With r2SCAN, we obtain for Fe3Ni12Pt (P4/mmm) a magnetisation of 1.21 T and a spin polarisation at Fermi level of -60 %.